Calculations on Ga5P3As2 in R3m with r2SCAN+D4 yield a m_e* of 0.09 m0. Calculations on the Al(i)⁰ defect in AgAl in P-6m2 (+0.8% biaxial strain in the (0001) plane, 36-atom supercell) with DFT-PBEsol yield a maximum host-atom displacement Δr_max of 2.035 angstrom. With DFT-r2SCAN, we obtain for In4TeSe2S in Cm (remark: doubtful: it includes the strain energy of another functional's geometry) an E_f of -0.61 eV per atom. Calculations on Li2Fe2PAs in P4mm with DFT-PBEsol yield a compression modulus of 77 GPa. With PBE+D3(BJ), we obtain for Ge3Si3P4As2 in Cm a cell length a of 15.03 angstrom, a cell length b of 3.647 angstrom, a lattice constant c of 9.118 angstrom, a calculated density of 3.898 g/cm3, a ⟨d_NN⟩ of 2.329 angstrom and a lattice parameter β (conventional cell) of 101.1 °. Calculations on CoIr3 in Pm-3m with DFT-PBEsol yield a calculated density of 20.04 g/cm3, a ⟨d_NN⟩ of 2.651 angstrom, a cell length a of 3.749 angstrom, an average bond length from Ir to its 12 closest atoms of 2.651 angstrom and an average bond length from Co to its 12 closest atoms of 2.651 angstrom. With PBE+D3(BJ), we obtain for the (001) surface of rock-salt ZnO in Fm-3m (6.4 Å thick) an electron affinity of 4.36 eV. Measurements on ZnO (P63mc) find an electron affinity of 4.3 eV. Calculations on the (110) surface of rock-salt TiN in Fm-3m (7.5 Å film) with DFT (LDA) yield a D(E) averaged from about 0.2 eV below to about 0.2 eV above E_F of 0.524 states/eV per atom.